{"formula": "SrAgP", "sg": "P63/mmc", "case": "interstitial H", "xc": "DD-RSH-CAM", "remark": "further charges may be stable", "transition level above valence band (+1/-1) [eV]": 0.09, "transition level below conduction band (+1/-1) [eV]": 0.76}
{"formula": "trigonal Mg2N2Sr", "sg": "No. 164", "case": "Fe atom occupying a Mg lattice site (Fe_{Mg})", "xc": "r²SCAN with HSE06 band edges", "transition level above valence band (+4/+3) [eV]": 0.19, "transition level above valence band (+3/+2) [eV]": 0.24}
{"formula": "monoclinic Lu2O6W", "sg": "No. 13", "case": "antisite W on the Lu sublattice (W_{Lu}), at (x, y, z) = (0.3, 0.32, 0.92), Wyckoff 4g", "xc": "r²SCAN with HSE06 band edges", "remark": "further charges may be stable", "transition level above valence band (+3/+2) [eV]": 3.34, "transition level below conduction band (+3/+2) [eV]": 1.37, "transition level above valence band (+2/+1) [eV]": 3.44, "transition level below conduction band (+2/+1) [eV]": 1.27, "transition level above valence band (+1/0) [eV]": 4.04, "transition level below conduction band (+1/0) [eV]": 0.67}
{"formula": "monoclinic BiCa2F", "sg": "No. 14", "case": "H interstitial (H_{i})", "xc": "DD-RSH-CAM", "transition level above valence band (+1/-1) [eV]": 0.59, "transition level below conduction band (+1/-1) [eV]": 1.16}
{"formula": "ζ-Nb2O5", "case": "S atom occupying an O lattice site (S_{O}), Wyckoff site 8f, x = 0.11, y = 0.45, z = 0.97", "xc": "r²SCAN with HSE06 band edges", "remark": "further charges may be stable", "transition level above valence band (+4/0) [eV]": 2.57, "transition level below conduction band (+4/0) [eV]": 1.50}
{"formula": "Ge2SeS", "sg": "Pmc21", "case": "Se vacancy", "xc": "DD-RSH-CAM", "transition level above valence band (+2/0) [eV]": 0.52, "transition level below conduction band (+2/0) [eV]": 0.99}
{"formula": "beta-HNSr", "case": "vacancy on the H sublattice (V_{H})", "xc": "r²SCAN with HSE06 band edges", "transition level above valence band (+3/+2) [eV]": 1.01, "transition level below conduction band (+3/+2) [eV]": 2.16, "transition level above valence band (+2/0) [eV]": 1.11, "transition level below conduction band (+2/0) [eV]": 2.06, "transition level above valence band (0/-1) [eV]": 1.17, "transition level below conduction band (0/-1) [eV]": 2.00}
{"formula": "monoclinic Cu2In2S5Zn", "sg": "No. 8", "case": "vacancy on the Zn sublattice (V_{Zn})", "xc": "HSE06", "remark": "further charges may be stable", "transition level above valence band (-1/-2) [eV]": 0.57, "transition level below conduction band (-1/-2) [eV]": 0.58}
{"formula": "CdAlAsSe", "sg": "R3m", "case": "Al vacancy", "xc": "HSE06", "transition level above valence band (+3/+1) [eV]": 0.50, "transition level below conduction band (+3/+1) [eV]": 1.51, "transition level above valence band (+1/0) [eV]": 0.98, "transition level below conduction band (+1/0) [eV]": 1.03}
{"formula": "1T-PtS2", "case": "vacancy on the S sublattice (V_{S})", "xc": "HSE06", "transition level above valence band (0/-1) [eV]": 0.77, "transition level below conduction band (0/-1) [eV]": 0.45}
{"formula": "rocksalt PbTe", "case": "antisite Te on the Pb sublattice (Te_{Pb})", "xc": "DD-RSH-CAM", "remark": "further charges may be stable", "transition level above valence band (+2/+1) [eV]": 0.37, "transition level below conduction band (+2/+1) [eV]": 0.56, "transition level above valence band (+1/-2) [eV]": 0.44, "transition level below conduction band (+1/-2) [eV]": 0.49}
{"formula": "monoclinic AgInO8W2", "sg": "No. 13", "case": "antisite W on the In sublattice (W_{In})", "xc": "r²SCAN with HSE06 band edges", "remark": "further charges may be stable", "transition level above valence band (+3/+2) [eV]": 1.74, "transition level below conduction band (+3/+2) [eV]": 1.78, "transition level above valence band (+2/+1) [eV]": 2.29, "transition level below conduction band (+2/+1) [eV]": 1.23, "transition level above valence band (+1/0) [eV]": 2.82, "transition level below conduction band (+1/0) [eV]": 0.70}
{"formula": "monoclinic Cu2Ga2STe3", "sg": "No. 5", "case": "vacancy on the S sublattice (V_{S})", "xc": "DD-RSH-CAM", "transition level above valence band (0/-1) [eV]": 0.99, "transition level below conduction band (0/-1) [eV]": 0.81, "transition level above valence band (-1/-2) [eV]": 1.26, "transition level below conduction band (-1/-2) [eV]": 0.55}
{"formula": "ZB AsGa", "case": "Cl atom occupying an As lattice site (Cl_{As})", "xc": "HSE06", "transition level above valence band (+2/0) [eV]": 1.13, "transition level below conduction band (+2/0) [eV]": 0.22}
{"formula": "rhombohedral S2Sb2Se", "sg": "No. 166", "case": "vacancy on the Se sublattice (V_{Se})", "xc": "HSE06", "remark": "further charges may be stable", "transition level above valence band (+2/0) [eV]": 0.75, "transition level below conduction band (+2/0) [eV]": 0.13}
{"formula": "diamond cubic Si", "sg": "No. 227", "case": "Bi–Pt complex (Bi_{Si}–Pt_{Si})", "xc": "HSE06", "transition level above valence band (0/-1) [eV]": 0.86, "transition level below conduction band (0/-1) [eV]": 0.29}